Formula  System  Theory  Remark  Result
hydroxylated (101) face of α-cristobalite SiO₂ with 4.9 OH nm⁻² present as single silanols  band of the symmetric C-H stretch of CH3 bonded to Hf (one mode per cell) at the reacting site after the step O-H* + Hf(MeCp)2Me(OMe) → O-Hf(MeCp)2Me* + MeOH, cell area 1.6 nm²  r2SCAN+rVV10  the product may have lower forms  mean length of the stretching bonds 1.097 Å; Cartesian force constant between the bond's two atoms (along the bond) 29.3 eV/Å²
hydroxylated monoclinic HfO2(-111), with 2.3 terminal OH, 2.3 bridging OH and 2.3 H2O per nm²  one impact of a neutral 25 eV Ar atom, incident along the normal, aimed at a point 0.1 Å from the highest Hf atom, on a line that passes 1.78 Å from O 1.0 Å below the top and 0.10 Å from Hf 2.1 Å below the top, slab at 0 K, depths below the host's highest atom, negative above it  r2SCAN molecular dynamics  the total energy wasn't well conserved; one trajectory, not a mean  kinetic energy of the slab (at 1.2 fs) 0.00 eV; kinetic energy of the slab (at 7.1 fs) 0.00 eV; kinetic energy of the slab (at 13 fs) 0.00 eV; kinetic energy of the slab (at 18.9 fs) 0.07 eV; kinetic energy of the slab (at 26.2 fs) 0.93 eV; kinetic energy of the slab (at 30.3 fs) 3.65 eV